Relaxed structures from a DFT study of the etch step (*Ge)2(*GeH)Ge(OH) + H2O(g) + H2O(g) → (*Ge)(*GeH)Ge(OH)2 + *GeH + H2O(g) (H2O breaking the Ge-Ge back bond, with a second H2O as the proton's relay) on Ge(100)-(2×1), with one H on each dimer atom

They can include metastable forms, forms that only their symmetry keeps from distorting, and reference structures, such as a clean host or a free molecule. Many lattices were held, and may come from another functional. Learned potentials proposed many of the starting structures, and made any amorphous part.

A slab (56 Ge, 28 H and 3 O atoms), relaxed in r2SCAN+rVV10 with the first 32 atoms held:
87
Lattice="11.3135 0 0 0 11.3135 0 0 0 27.5" pbc="T T F"
H 3.677 0.849 6.007
H 9.331 0.846 6
H 4.808 1.98 6.007
H 10.467 1.982 6
H 0.846 3.674 6
H 6.505 3.677 6.007
H 1.982 4.811 6
H 7.637 4.808 6.007
H 3.674 6.503 6
H 9.334 6.505 6.007
H 4.811 7.639 6
H 10.465 7.637 6.007
H 0.849 9.334 6.007
H 6.503 9.331 6
H 1.98 10.465 6.007
H 7.639 10.467 6
Ge 2.828 0 6.937
Ge 8.485 0 6.937
Ge 0 2.828 6.937
Ge 5.657 2.828 6.937
Ge 2.828 5.657 6.937
Ge 8.485 5.657 6.937
Ge 0 8.485 6.937
Ge 5.657 8.485 6.937
Ge 1.414 1.414 8.352
Ge 7.071 1.414 8.352
Ge 4.243 4.243 8.352
Ge 9.899 4.243 8.352
Ge 1.414 7.071 8.352
Ge 7.071 7.071 8.352
Ge 4.243 9.899 8.352
Ge 9.899 9.899 8.352
Ge 11.289 0.022 9.764
Ge 2.81 2.849 9.767
Ge 8.502 2.805 9.766
Ge 0.029 5.632 9.758
Ge 5.634 5.677 9.764
Ge 2.852 8.457 9.76
Ge 8.462 8.51 9.763
Ge 5.677 11.303 9.761
Ge 4.249 1.423 11.109
Ge 7.061 4.234 11.101
Ge 9.91 7.073 11.08
Ge 1.416 9.893 11.086
Ge 9.894 1.414 11.266
Ge 1.416 4.242 11.264
Ge 4.239 7.064 11.265
Ge 7.07 9.913 11.254
Ge 8.513 5.639 12.435
Ge 2.834 11.299 12.449
Ge 5.64 2.849 12.506
Ge 0 8.485 12.46
Ge 8.473 0.01 12.738
Ge 0.005 2.821 12.721
Ge 2.826 5.651 12.739
Ge 5.65 8.502 12.702
Ge 7.174 7.009 13.941
Ge 1.502 1.321 13.994
Ge 9.827 4.312 14.025
Ge 1.334 7.151 14.021
Ge 9.981 9.824 14.017
Ge 4.172 9.986 14.027
Ge 6.976 1.497 14.055
Ge 4.276 4.16 14.09
Ge 6.219 5.16 15.214
Ge 5.114 0.528 15.323
Ge 3.326 2.267 15.314
Ge 7.966 3.361 15.301
Ge 10.785 6.184 15.281
Ge 9.013 7.95 15.259
Ge 2.299 9.015 15.277
Ge 0.533 10.787 15.276
H 2.806 2.57 16.729
H 11.16 5.816 16.738
H 8.589 8.315 16.705
H 2.672 8.634 16.734
H 0.158 11.169 16.727
H 5.491 0.119 16.762
H 8.331 3.041 16.769
O 5.87 5.847 16.895
O 3.14 5.403 17.002
H 4.017 5.833 17.041
H 6.348 6.68 16.992
H 2.509 6.054 17.328
O 5.193 3.256 17.71
H 4.334 3.705 17.72
H 5.805 3.977 17.902

A slab (56 Ge, 28 H and 3 O atoms), relaxed in r2SCAN+rVV10 with the first 32 atoms held:
87
Lattice="11.3135 0 0 0 11.3135 0 0 0 27.5" pbc="T T F"
H 3.677 0.849 6.007
H 9.331 0.846 6
H 4.808 1.98 6.007
H 10.467 1.982 6
H 0.846 3.674 6
H 6.505 3.677 6.007
H 1.982 4.811 6
H 7.637 4.808 6.007
H 3.674 6.503 6
H 9.334 6.505 6.007
H 4.811 7.639 6
H 10.465 7.637 6.007
H 0.849 9.334 6.007
H 6.503 9.331 6
H 1.98 10.465 6.007
H 7.639 10.467 6
Ge 2.828 0 6.937
Ge 8.485 0 6.937
Ge 0 2.828 6.937
Ge 5.657 2.828 6.937
Ge 2.828 5.657 6.937
Ge 8.485 5.657 6.937
Ge 0 8.485 6.937
Ge 5.657 8.485 6.937
Ge 1.414 1.414 8.352
Ge 7.071 1.414 8.352
Ge 4.243 4.243 8.352
Ge 9.899 4.243 8.352
Ge 1.414 7.071 8.352
Ge 7.071 7.071 8.352
Ge 4.243 9.899 8.352
Ge 9.899 9.899 8.352
Ge 11.292 0.025 9.761
Ge 2.811 2.848 9.759
Ge 8.507 2.817 9.766
Ge 11.304 5.647 9.756
Ge 5.637 5.682 9.763
Ge 2.862 8.462 9.76
Ge 8.464 8.499 9.774
Ge 5.683 11.278 9.767
Ge 4.257 1.413 11.088
Ge 7.081 4.263 11.103
Ge 9.879 7.065 11.133
Ge 1.424 9.9 11.077
Ge 1.383 4.244 11.211
Ge 9.898 1.421 11.259
Ge 4.242 7.061 11.269
Ge 7.067 9.873 11.286
Ge 2.84 0 12.448
Ge 5.665 2.845 12.449
Ge 0.022 8.489 12.449
Ge 8.46 5.652 12.54
Ge 8.483 0.009 12.718
Ge 0.023 2.831 12.708
Ge 2.757 5.66 12.662
Ge 5.649 8.449 12.785
Ge 4.193 4.126 13.897
Ge 1.519 1.342 14.01
Ge 6.984 1.508 14.012
Ge 9.875 4.318 14.036
Ge 1.363 7.173 14.023
Ge 10.03 9.868 13.977
Ge 4.164 9.992 14.028
Ge 7.194 7.015 14.159
H 5.145 5.082 14.633
Ge 5.135 0.54 15.288
Ge 3.369 2.306 15.285
Ge 8.132 3.206 15.347
Ge 10.817 6.229 15.275
Ge 9.098 8.053 15.278
Ge 2.313 9.028 15.298
Ge 0.557 10.805 15.27
Ge 6.938 5.301 15.987
O 2.767 5.712 16.385
H 3.716 5.578 16.594
H 5.518 0.159 16.736
H 2.976 2.704 16.725
H 8.66 2.651 16.694
H 11.159 5.85 16.743
H 8.771 8.477 16.724
H 2.687 8.655 16.746
H 0.145 11.198 16.709
H 2.314 5.011 16.865
O 5.414 5.214 16.965
H 8.846 5.772 17.328
O 7.891 5.866 17.42
H 5.683 5.431 17.868

A slab (56 Ge, 28 H and 3 O atoms), relaxed in r2SCAN+rVV10 with the first 32 atoms held:
87
Lattice="11.3135 0 0 0 11.3135 0 0 0 27.5" pbc="T T F"
H 3.677 0.849 6.007
H 9.331 0.846 6
H 4.808 1.98 6.007
H 10.467 1.982 6
H 0.846 3.674 6
H 6.505 3.677 6.007
H 1.982 4.811 6
H 7.637 4.808 6.007
H 3.674 6.503 6
H 9.334 6.505 6.007
H 4.811 7.639 6
H 10.465 7.637 6.007
H 0.849 9.334 6.007
H 6.503 9.331 6
H 1.98 10.465 6.007
H 7.639 10.467 6
Ge 2.828 0 6.937
Ge 8.485 0 6.937
Ge 0 2.828 6.937
Ge 5.657 2.828 6.937
Ge 2.828 5.657 6.937
Ge 8.485 5.657 6.937
Ge 0 8.485 6.937
Ge 5.657 8.485 6.937
Ge 1.414 1.414 8.352
Ge 7.071 1.414 8.352
Ge 4.243 4.243 8.352
Ge 9.899 4.243 8.352
Ge 1.414 7.071 8.352
Ge 7.071 7.071 8.352
Ge 4.243 9.899 8.352
Ge 9.899 9.899 8.352
Ge 11.292 0.021 9.762
Ge 8.506 2.807 9.764
Ge 2.808 2.853 9.762
Ge 0.023 5.636 9.758
Ge 5.632 5.681 9.766
Ge 2.85 8.464 9.767
Ge 8.461 8.505 9.762
Ge 5.678 11.29 9.76
Ge 4.245 1.414 11.091
Ge 7.07 4.243 11.096
Ge 9.9 7.068 11.091
Ge 1.413 9.9 11.097
Ge 9.9 1.414 11.259
Ge 1.423 4.255 11.257
Ge 4.242 7.072 11.271
Ge 7.06 9.89 11.259
Ge 2.833 0 12.46
Ge 5.655 2.829 12.464
Ge 8.484 5.659 12.463
Ge 0.003 8.477 12.461
Ge 0.012 2.838 12.705
Ge 2.831 5.663 12.742
Ge 5.65 8.483 12.744
Ge 8.478 11.3 12.707
Ge 1.496 1.35 14.001
Ge 6.995 1.474 14.006
Ge 4.324 4.161 14.033
Ge 9.838 4.32 14.005
Ge 7.158 6.996 14.034
Ge 1.337 7.158 14.041
Ge 9.968 9.816 14.001
Ge 4.149 9.979 14.037
Ge 5.125 0.532 15.284
Ge 3.355 2.3 15.286
Ge 8.01 3.303 15.263
Ge 6.254 5.068 15.253
Ge 10.785 6.184 15.286
Ge 9.021 7.958 15.289
Ge 2.249 9.061 15.284
Ge 0.493 10.823 15.254
H 5.507 0.153 16.741
H 2.971 2.669 16.739
H 8.37 2.944 16.723
H 11.156 5.797 16.741
H 8.646 8.344 16.739
H 0.11 11.204 16.704
O 3.267 6.095 16.763
O 5.324 8.063 16.831
H 2.563 8.76 16.769
H 4.405 7.742 16.882
O 5.863 5.394 16.998
H 4.081 5.595 16.993
H 5.977 6.351 17.163
H 5.324 8.939 17.23
H 2.569 5.767 17.337

A slab (56 Ge, 28 H and 3 O atoms), relaxed in r2SCAN+rVV10 with the first 32 atoms held:
87
Lattice="11.3135 0 0 0 11.3135 0 0 0 27.5" pbc="T T F"
H 3.677 0.849 6.007
H 9.331 0.846 6
H 4.808 1.98 6.007
H 10.467 1.982 6
H 0.846 3.674 6
H 6.505 3.677 6.007
H 1.982 4.811 6
H 7.637 4.808 6.007
H 3.674 6.503 6
H 9.334 6.505 6.007
H 4.811 7.639 6
H 10.465 7.637 6.007
H 0.849 9.334 6.007
H 6.503 9.331 6
H 1.98 10.465 6.007
H 7.639 10.467 6
Ge 2.828 0 6.937
Ge 8.485 0 6.937
Ge 0 2.828 6.937
Ge 5.657 2.828 6.937
Ge 2.828 5.657 6.937
Ge 8.485 5.657 6.937
Ge 0 8.485 6.937
Ge 5.657 8.485 6.937
Ge 1.414 1.414 8.352
Ge 7.071 1.414 8.352
Ge 4.243 4.243 8.352
Ge 9.899 4.243 8.352
Ge 1.414 7.071 8.352
Ge 7.071 7.071 8.352
Ge 4.243 9.899 8.352
Ge 9.899 9.899 8.352
Ge 11.291 0.023 9.762
Ge 8.508 2.807 9.765
Ge 2.806 2.852 9.764
Ge 0.02 5.634 9.761
Ge 5.635 5.679 9.763
Ge 2.854 8.462 9.763
Ge 8.465 8.505 9.764
Ge 5.679 11.291 9.76
Ge 4.244 1.412 11.091
Ge 7.074 4.246 11.097
Ge 9.898 7.066 11.096
Ge 1.418 9.901 11.089
Ge 9.9 1.415 11.264
Ge 1.411 4.244 11.26
Ge 4.25 7.075 11.265
Ge 7.069 9.9 11.259
Ge 2.831 -0.001 12.462
Ge 5.661 2.824 12.458
Ge 8.48 5.661 12.474
Ge 0.007 8.483 12.452
Ge 0.001 2.831 12.727
Ge 2.828 5.659 12.717
Ge 5.665 8.487 12.733
Ge 8.486 11.309 12.721
Ge 1.499 1.338 14.02
Ge 6.994 1.488 14.023
Ge 4.308 4.152 14.004
Ge 9.825 4.327 14.026
Ge 7.159 7.01 14.043
Ge 1.332 7.147 14.021
Ge 9.984 9.812 14.005
Ge 4.167 9.981 14.024
Ge 6.186 5.099 15.243
Ge 5.126 0.532 15.289
Ge 3.359 2.301 15.289
Ge 7.975 3.34 15.288
Ge 10.784 6.193 15.292
Ge 9.028 7.969 15.294
Ge 2.29 9.023 15.276
Ge 0.521 10.79 15.274
H 5.499 0.156 16.744
H 2.977 2.688 16.736
H 8.329 2.978 16.749
H 11.174 5.81 16.738
H 8.686 8.395 16.733
H 2.655 8.651 16.74
H 0.138 11.159 16.727
O 5.57 5.508 16.895
H 5.335 7.329 16.916
O 5.676 8.241 17.043
H 4.904 8.791 17.211
H 6.308 5.653 17.525
H 6.982 7.476 18.216
O 7.473 6.677 18.488
H 7.451 6.67 19.449

A slab (56 Ge, 28 H and 3 O atoms), relaxed in r2SCAN+rVV10 with the first 32 atoms held:
87
Lattice="11.3135 0 0 0 11.3135 0 0 0 27.5" pbc="T T F"
H 3.677 0.849 6.007
H 9.331 0.846 6
H 4.808 1.98 6.007
H 10.467 1.982 6
H 0.846 3.674 6
H 6.505 3.677 6.007
H 1.982 4.811 6
H 7.637 4.808 6.007
H 3.674 6.503 6
H 9.334 6.505 6.007
H 4.811 7.639 6
H 10.465 7.637 6.007
H 0.849 9.334 6.007
H 6.503 9.331 6
H 1.98 10.465 6.007
H 7.639 10.467 6
Ge 2.828 0 6.937
Ge 8.485 0 6.937
Ge 0 2.828 6.937
Ge 5.657 2.828 6.937
Ge 2.828 5.657 6.937
Ge 8.485 5.657 6.937
Ge 0 8.485 6.937
Ge 5.657 8.485 6.937
Ge 1.414 1.414 8.352
Ge 7.071 1.414 8.352
Ge 4.243 4.243 8.352
Ge 9.899 4.243 8.352
Ge 1.414 7.071 8.352
Ge 7.071 7.071 8.352
Ge 4.243 9.899 8.352
Ge 9.899 9.899 8.352
Ge 11.292 0.021 9.762
Ge 8.507 2.806 9.764
Ge 2.81 2.852 9.762
Ge 0.025 5.634 9.76
Ge 5.634 5.68 9.765
Ge 2.849 8.464 9.767
Ge 8.464 8.503 9.761
Ge 5.679 11.29 9.76
Ge 4.247 1.415 11.092
Ge 7.071 4.242 11.096
Ge 9.904 7.069 11.091
Ge 1.413 9.9 11.099
Ge 9.901 1.413 11.26
Ge 1.429 4.254 11.259
Ge 4.241 7.07 11.269
Ge 7.061 9.887 11.256
Ge 2.836 -0.001 12.461
Ge 5.653 2.834 12.468
Ge 8.487 5.657 12.461
Ge 0.008 8.473 12.466
Ge 0.017 2.836 12.706
Ge 2.831 5.667 12.748
Ge 5.648 8.482 12.74
Ge 8.482 11.293 12.704
Ge 1.496 1.342 14.005
Ge 6.988 1.459 13.998
Ge 4.309 4.157 14.045
Ge 9.856 4.331 14.003
Ge 7.16 7 14.028
Ge 9.97 9.81 14.004
Ge 4.149 9.973 14.037
Ge 1.341 7.158 14.051
Ge 8.025 3.289 15.234
Ge 6.265 5.051 15.219
Ge 5.124 0.523 15.286
Ge 3.353 2.289 15.295
Ge 10.798 6.183 15.304
Ge 9.027 7.947 15.288
Ge 2.258 9.058 15.292
Ge 0.496 10.813 15.258
O 3.123 5.961 16.569
H 3.585 6.814 16.617
H 5.516 0.152 16.741
H 2.975 2.662 16.748
H 8.345 2.969 16.72
O 5.259 8.024 16.652
H 8.638 8.339 16.735
H 0.109 11.204 16.705
H 11.149 5.79 16.755
H 2.579 8.746 16.77
H 3.761 5.364 16.981
O 5.925 5.423 17.003
H 5.698 7.232 17.019
H 5.417 8.74 17.275
H 6.563 4.953 17.552

A slab (56 Ge, 28 H and 3 O atoms), relaxed in r2SCAN+rVV10 with the first 32 atoms held:
87
Lattice="11.3135 0 0 0 11.3135 0 0 0 27.5" pbc="T T F"
H 3.677 0.849 6.007
H 9.331 0.846 6
H 4.808 1.98 6.007
H 10.467 1.982 6
H 0.846 3.674 6
H 6.505 3.677 6.007
H 1.982 4.811 6
H 7.637 4.808 6.007
H 3.674 6.503 6
H 9.334 6.505 6.007
H 4.811 7.639 6
H 10.465 7.637 6.007
H 0.849 9.334 6.007
H 6.503 9.331 6
H 1.98 10.465 6.007
H 7.639 10.467 6
Ge 2.828 0 6.937
Ge 8.485 0 6.937
Ge 0 2.828 6.937
Ge 5.657 2.828 6.937
Ge 2.828 5.657 6.937
Ge 8.485 5.657 6.937
Ge 0 8.485 6.937
Ge 5.657 8.485 6.937
Ge 1.414 1.414 8.352
Ge 7.071 1.414 8.352
Ge 4.243 4.243 8.352
Ge 9.899 4.243 8.352
Ge 1.414 7.071 8.352
Ge 7.071 7.071 8.352
Ge 4.243 9.899 8.352
Ge 9.899 9.899 8.352
Ge 11.291 0.025 9.762
Ge 8.51 2.808 9.765
Ge 2.803 2.852 9.762
Ge 0.015 5.636 9.763
Ge 5.639 5.679 9.762
Ge 2.854 8.464 9.763
Ge 8.464 8.502 9.766
Ge 5.68 11.287 9.759
Ge 4.242 1.41 11.082
Ge 7.08 4.249 11.098
Ge 9.892 7.065 11.107
Ge 1.414 9.9 11.087
Ge 9.901 1.416 11.267
Ge 1.406 4.243 11.258
Ge 4.252 7.072 11.26
Ge 7.074 9.897 11.261
Ge 5.671 2.813 12.44
Ge 2.83 0 12.456
Ge 8.484 5.652 12.499
Ge 0.005 8.486 12.452
Ge 11.308 2.836 12.738
Ge 2.822 5.663 12.703
Ge 5.666 8.486 12.733
Ge 8.491 11.306 12.722
Ge 1.494 1.331 14.017
Ge 7.002 1.491 14.012
Ge 4.315 4.152 13.964
Ge 1.331 7.145 14.005
Ge 9.989 9.815 14.015
Ge 4.163 9.98 14.018
Ge 9.828 4.327 14.068
Ge 7.169 7.019 14.063
Ge 6.173 5.11 15.236
Ge 5.132 0.534 15.27
Ge 3.367 2.303 15.26
Ge 7.954 3.34 15.304
Ge 10.81 6.193 15.316
Ge 9.055 7.964 15.314
Ge 2.302 9.004 15.271
Ge 0.539 10.777 15.278
H 5.506 0.17 16.728
H 3.003 2.709 16.712
H 8.281 2.898 16.749
H 11.289 5.837 16.735
H 8.683 8.399 16.747
H 2.679 8.626 16.724
H 0.158 11.152 16.73
O 5.506 5.564 16.88
H 4.718 5.042 17.071
O 8.622 5.654 17.49
H 8.602 4.858 18.031
H 8.047 6.292 17.968
H 6.104 6.714 18.047
H 6.59 8.132 18.444
O 6.696 7.201 18.66

A slab (56 Ge, 26 H and 2 O atoms), relaxed in r2SCAN+rVV10 with the first 32 atoms held:
84
Lattice="11.3135 0 0 0 11.3135 0 0 0 27.5" pbc="T T F"
H 3.677 0.849 6.007
H 9.331 0.846 6
H 4.808 1.98 6.007
H 10.467 1.982 6
H 0.846 3.674 6
H 6.505 3.677 6.007
H 1.982 4.811 6
H 7.637 4.808 6.007
H 3.674 6.503 6
H 9.334 6.505 6.007
H 4.811 7.639 6
H 10.465 7.637 6.007
H 0.849 9.334 6.007
H 6.503 9.331 6
H 1.98 10.465 6.007
H 7.639 10.467 6
Ge 2.828 0 6.937
Ge 8.485 0 6.937
Ge 0 2.828 6.937
Ge 5.657 2.828 6.937
Ge 2.828 5.657 6.937
Ge 8.485 5.657 6.937
Ge 0 8.485 6.937
Ge 5.657 8.485 6.937
Ge 1.414 1.414 8.352
Ge 7.071 1.414 8.352
Ge 4.243 4.243 8.352
Ge 9.899 4.243 8.352
Ge 1.414 7.071 8.352
Ge 7.071 7.071 8.352
Ge 4.243 9.899 8.352
Ge 9.899 9.899 8.352
Ge 5.665 0.012 9.754
Ge 11.287 0.023 9.761
Ge 8.499 2.805 9.767
Ge 2.816 2.851 9.772
Ge 0.036 5.628 9.77
Ge 5.632 5.675 9.765
Ge 2.851 8.451 9.759
Ge 8.467 8.502 9.757
Ge 4.252 1.439 11.132
Ge 7.044 4.221 11.106
Ge 9.897 7.055 11.093
Ge 1.411 9.888 11.075
Ge 7.078 9.94 11.202
Ge 9.897 1.419 11.262
Ge 1.446 4.246 11.287
Ge 4.246 7.065 11.267
Ge 8.472 5.628 12.45
Ge 2.816 11.305 12.439
Ge 0.007 8.468 12.451
Ge 5.665 2.841 12.554
Ge 5.651 8.567 12.634
Ge 0.003 2.831 12.718
Ge 8.487 11.295 12.709
Ge 2.873 5.65 12.793
Ge 7.197 7.137 13.865
Ge 1.47 1.305 13.989
Ge 9.816 4.324 14.018
Ge 1.332 7.147 14.032
Ge 9.991 9.808 14.003
Ge 4.155 9.984 13.998
Ge 7.002 1.428 14.052
Ge 4.328 4.127 14.179
H 6.228 6.248 14.676
Ge 5.102 0.494 15.317
Ge 3.292 2.219 15.308
Ge 10.769 6.189 15.289
Ge 9.011 7.967 15.266
Ge 2.302 9.013 15.276
Ge 0.525 10.773 15.27
Ge 8.143 3.157 15.354
Ge 6.067 4.359 16.008
H 5.469 0.049 16.747
H 2.81 2.533 16.74
H 8.725 2.619 16.681
H 11.124 5.813 16.745
H 6.275 6.581 16.72
H 8.564 8.342 16.698
H 2.696 8.644 16.725
H 0.139 11.164 16.715
O 5.528 3.115 17.198
O 6.094 5.739 17.152
H 5.124 3.55 17.96

A slab (56 Ge, 26 H and 2 O atoms), relaxed in r2SCAN+rVV10 with the first 32 atoms held:
84
Lattice="11.3135 0 0 0 11.3135 0 0 0 27.5" pbc="T T F"
H 3.677 0.849 6.007
H 9.331 0.846 6
H 4.808 1.98 6.007
H 10.467 1.982 6
H 0.846 3.674 6
H 6.505 3.677 6.007
H 1.982 4.811 6
H 7.637 4.808 6.007
H 3.674 6.503 6
H 9.334 6.505 6.007
H 4.811 7.639 6
H 10.465 7.637 6.007
H 0.849 9.334 6.007
H 6.503 9.331 6
H 1.98 10.465 6.007
H 7.639 10.467 6
Ge 2.828 0 6.937
Ge 8.485 0 6.937
Ge 0 2.828 6.937
Ge 5.657 2.828 6.937
Ge 2.828 5.657 6.937
Ge 8.485 5.657 6.937
Ge 0 8.485 6.937
Ge 5.657 8.485 6.937
Ge 1.414 1.414 8.352
Ge 7.071 1.414 8.352
Ge 4.243 4.243 8.352
Ge 9.899 4.243 8.352
Ge 1.414 7.071 8.352
Ge 7.071 7.071 8.352
Ge 4.243 9.899 8.352
Ge 9.899 9.899 8.352
Ge 11.291 0.025 9.76
Ge 2.815 2.845 9.755
Ge 8.508 2.815 9.768
Ge 11.301 5.648 9.754
Ge 5.637 5.683 9.764
Ge 2.863 8.464 9.761
Ge 8.463 8.499 9.772
Ge 5.685 11.276 9.772
Ge 4.258 1.412 11.093
Ge 7.081 4.263 11.104
Ge 9.869 7.06 11.132
Ge 1.426 9.904 11.078
Ge 1.378 4.237 11.199
Ge 9.895 1.413 11.261
Ge 4.248 7.068 11.271
Ge 7.066 9.864 11.291
Ge 0.008 8.498 12.439
Ge 5.669 2.845 12.452
Ge 8.457 5.649 12.547
Ge 2.842 11.312 12.457
Ge 2.756 5.653 12.637
Ge 8.477 0.002 12.722
Ge 0.032 2.818 12.699
Ge 5.662 8.44 12.805
Ge 4.2 4.14 13.889
Ge 1.528 1.347 14.017
Ge 6.986 1.509 14.021
Ge 9.888 4.307 14.018
Ge 1.354 7.174 13.991
Ge 10.022 9.861 13.987
Ge 4.172 9.997 14.036
Ge 7.186 6.978 14.196
H 5.12 5.129 14.616
Ge 5.124 0.562 15.3
Ge 3.362 2.339 15.294
Ge 8.172 3.188 15.347
Ge 10.827 6.213 15.263
Ge 9.101 8.034 15.288
Ge 2.305 9.031 15.282
Ge 0.55 10.81 15.273
Ge 6.948 5.25 16.043
H 5.512 0.188 16.748
H 8.741 2.593 16.659
H 2.963 2.758 16.723
H 11.212 5.824 16.716
H 8.803 8.456 16.741
H 2.666 8.626 16.729
H 0.145 11.184 16.717
O 5.404 5.062 16.933
H 8.844 5.737 17.386
O 7.89 5.844 17.466
H 5.616 5.215 17.864
